Calculated properties

Calculations on tetragonal SrHBr (001) on top of rhombohedral InGaZnO4 (11-20) with r²SCAN+rVV10 with HSE06 band edges yield a VBO (SrHBr − InGaZnO4) of 0.483 eV and a CBO (SrHBr − InGaZnO4) of 2.27 eV. With r²SCAN+rVV10, we obtain for Fm-3m Al(100) on Pm-3m ErMg(100) an interfacial work of separation of 2.42 J/m2, a smallest cross-interface atomic separation of 2.90 Å and a contact potential of 1.21 eV. With r²SCAN+rVV10, we obtain for K2NiF4-type Ba2SnO4 (partner: Ag(111)) a r2SCAN+rVV10 work of adhesion Wad with Ag(111) of 0.60 J/m2, a Wad/W_coh with Ag(111) (r²SCAN+rVV10) of 0.26 and an interface energy with Ag(111) (r2SCAN+rVV10) of 1.28 J/m2. Calculations on the Ga0.8125In0.1875Sb–Al0.75In0.25As heterointerface, pseudomorphic on In0.75Ga0.25As(001) with HSE06 + SOC yield a CBO (Al0.75In0.25As − Ga0.8125In0.1875Sb) of 0.0462 eV, a VBO (Ga0.8125In0.1875Sb − Al0.75In0.25As) of 1.07 eV, a calculated band gap of Ga0.8125In0.1875Sb of 0.502 eV and a calculated band gap of Al0.75In0.25As of 1.61 eV. Calculations on Fm-3m Li2Se(111) on P63/mmc GaS(0001) with r²SCAN+rVV10 with HSE06 band edges yield a VBO (Li2Se − GaS) of 1.39 eV and a CBO (Li2Se − GaS) of 2.79 eV. Calculations on Fm-3m NaF(100) on F-43m CdTe(100) with r²SCAN+rVV10 with HSE06 band edges yield a VBO (NaF − CdTe) of -4.54 eV and a CBO (NaF − CdTe) of 3.00 eV. Calculations on Ti4Mn2O (space group Fd-3m) with r2SCAN meta-GGA yield a K0 of 124 GPa. Calculations on NaSi2N3 (space group P31) with HSEsol yield a calculated lowest direct bandgap of 5.64 eV, a density ρ of 3.25 g/cm^3 and a decomposition energy (negative if stable) of 35 meV per atom. Calculations on a film of hexagonal Ti (0001) on cubic Rb2Se (111) with r²SCAN+rVV10 with HSE06 band edges (remark: this method failed a lab check: a barrier's change between two metals on one substrate) yield an n-type barrier height of -0.344 eV and a p-type barrier height of 2.98 eV. Calculations on cubic CaO (100) on top of orthorhombic antiperovskite Sr3SiO (010), coincidence cell 2 with r²SCAN+rVV10 with HSE06 band edges yield a VBO (CaO − Sr3SiO) of -3.60 eV and a CBO (CaO − Sr3SiO) of 1.02 eV. With r²SCAN+rVV10, we obtain for R-3m BaTiF6(10-10) on Pnna GeAsSe(001) an interfacial work of separation of 0.186 J/m2, a smallest cross-interface atomic separation of 2.99 Å and an interfacial dipole of 0.189 eV. Calculations on a film of hexagonal AlN (10-10) on tetragonal CsAgO (101), coincidence cell 3 with r²SCAN+rVV10 yield an interfacial work of separation of 1.20 J/m2, a smallest cross-interface atomic separation of 1.73 Å and an interfacial dipole of 2.57 eV. Calculations on the In0.5625Al0.1875Ga0.25As–InP0.875As0.125 heterointerface, pseudomorphic on InP(001) with HSE06 + SOC yield a CBO (InP0.875As0.125 − In0.5625Al0.1875Ga0.25As) of 0.0857 eV, a VBO (In0.5625Al0.1875Ga0.25As − InP0.875As0.125) of 0.267 eV, a calculated band gap of In0.5625Al0.1875Ga0.25As of 0.882 eV and a calculated band gap of InP0.875As0.125 of 1.23 eV. Calculations on the InAs–In0.125Al0.75Ga0.125As0.625Sb0.375 heterointerface, pseudomorphic on InP(001) with HSE06 + SOC yield a CBO (In0.125Al0.75Ga0.125As0.625Sb0.375 − InAs) of 1.10 eV, a VBO (InAs − In0.125Al0.75Ga0.125As0.625Sb0.375) of 0.110 eV, a calculated band gap of InAs of 0.319 eV and a calculated band gap of In0.125Al0.75Ga0.125As0.625Sb0.375 of 1.53 eV. With r²SCAN+rVV10 with HSE06 band edges, we obtain for Fd-3m Si(111) on P-3m1 Pr2O3(01-11), fit 3 (remark: 4f levels left out) a VBO (Si − Pr2O3) of 2.74 eV and a CBO (Si − Pr2O3) of -1.34 eV. When the interface of Si with Pr2O3 is measured, the valence band offset is 1.1 eV (in size, film, epitaxial on Si(001), approximate value) and the conduction band offset is 1.1 eV (Pr2O3's edge is the higher). With r2SCAN meta-GGA, we obtain for CuAl2SiBS7 (space group P31) a K0 of 49 GPa. Calculations on Cr (110) deposited on TiO2-terminated SrTiO3 (001) (cubic perovskite structure) with r²SCAN+rVV10 yield an interfacial separation of 1.47 Å. With r²SCAN with HSE06 band edges, we obtain for PtSi/Si (111) an n-type barrier height of 0.648 eV and a p-type barrier height of 0.471 eV. Experimentally, PtSi on Si has a Schottky barrier for electrons of 0.84 eV (lightly doped n-type) and a Schottky barrier for holes of 0.22 eV. Calculations on ScNbBC (space group Cmcm) with r2SCAN meta-GGA yield a volume per atom of 12.3 A^3/atom. Calculations on CsK2YNb2O8 (space group P-3) with G0W0 with spin-orbit coupling yield a calculated energy gap of 6.90 eV. Calculations on Mg on SiGe(001) with r²SCAN with HSE06 band edges yield an n-type barrier height of 0.336 eV and a p-type barrier height of 0.698 eV. With r²SCAN+rVV10 with HSE06 band edges, we obtain for hexagonal PrBr3 (10-11) on top of orthorhombic CsPbBr3 (010) (remark: 4f levels left out) a VBO (PrBr3 − CsPbBr3) of -1.44 eV and a CBO (PrBr3 − CsPbBr3) of 1.21 eV. Calculations on Ta5Ga3N (space group P63/mcm) with r2SCAN meta-GGA yield a density ρ of 13.92 g/cm^3, a decomposition energy (negative if stable) of 7 meV per atom, a cohesive energy (E_coh) of 6.47 eV per atom and a D(EF) of 0.37 per eV per atom. Calculations on Fm-3m Ag(110) on P21/m Nb2Se3(10-1) with r²SCAN+rVV10 yield an interfacial work of separation of 0.981 J/m2, a smallest cross-interface atomic separation of 2.70 Å and a contact potential of -0.554 eV.